crystal  case  functional  remark  work function [eV]
zirconium silicon telluride  nanosheet, +3% uniaxial strain along the shortest lattice vector  PBEsol  -  4.79
Re2S2SeTe  sheet  WC+SOC  doubtful  4.64
WReSe<sub>4</sub>  nanosheet  r2SCAN  -  4.39
GeInGaTe<sub>4</sub>  nanosheet, lattice fixed to that of GeBiGaTe<sub>4</sub>  HSE06  doubtful: this k-mesh is coarse for a metal  5.41
NbSnSe<sub>4</sub>  nanosheet, +3% equibiaxial in-plane strain  r2SCAN+SOC  -  5.68
NbSnTe4  sheet  r2SCAN  -  5.21
SnGeSb<sub>4</sub>Se<sub>8</sub>  nanosheet  PBEsol  doubtful  5.41
GeBiSbSe4  sheet  LDA  doubtful  5.76
MoReSe<sub>4</sub>  nanosheet, uniaxially strained by +1% along a shortest lattice vector, transverse dimensions unchanged  PBEsol  -  4.32
Sn<sub>4</sub>Se<sub>3</sub>Te<sub>5</sub>  nanosheet  r2SCAN+rVV10  doubtful  5.57
Nb<sub>2</sub>MoS<sub>6</sub>  nanosheet  PBEsol  -  6.07
titanium(III) chloride  nanosheet, uniaxially strained by +4% along a shortest lattice vector, transverse dimensions unchanged  WC  -  5.10
GeSeTe  nanosheet, -0.5% equibiaxial in-plane strain  MS2  doubtful  5.10
NbWTe4  isolated sheet, +2% uniaxial strain in its plane, at right angles to a shortest lattice vector  PBEsol  -  5.00
ZrSe2  sheet, on the lattice of ZrS2  LDA  doubtful  5.48
NbMoS<sub>4</sub>  nanosheet, +4% equibiaxial in-plane strain  r2SCAN+rVV10  -  6.29
silver monofluoride  nanosheet, -2% equibiaxial in-plane strain  LDA  -  8.23
Hf<sub>4</sub>Se<sub>3</sub>Te<sub>5</sub>  nanosheet, +1.5% equibiaxial in-plane strain  PBEsol  -  4.79
TaTiS2Se2  sheet  PBEsol  doubtful  5.73
TiTe2  sheet  r2SCAN+SOC  -  4.92
WReSeS3  sheet  PBEsol  doubtful  4.19
FeCoPI  sheet, +3% biaxial strain in its plane  optB88-vdW  doubtful  3.28
titanium diselenide  nanosheet  r2SCAN+SOC  doubtful  5.40
tantalum(IV) sulfide  nanosheet  PBEsol  -  5.10
HfZrTaS6  sheet, -1.2% biaxial strain in its plane  HSE06  doubtful  5.27
Ti<sub>2</sub>SSe<sub>3</sub>  nanosheet  PBEsol  -  5.38
niobium dioxide  nanosheet  PBEsol  -  5.45
Nb<sub>2</sub>S<sub>2</sub>SeTe  nanosheet  r2SCAN  doubtful  5.85
Cd<sub>2</sub>SeTe  nanosheet  PBEsol  -  4.70
TaPtSe2Te2  sheet  r2SCAN  doubtful  4.39
Ge<sub>2</sub>S<sub>3</sub>Te  nanosheet, +1.6% equibiaxial in-plane strain  WC  -  5.49
MoTe2  sheet  AM05  -  4.39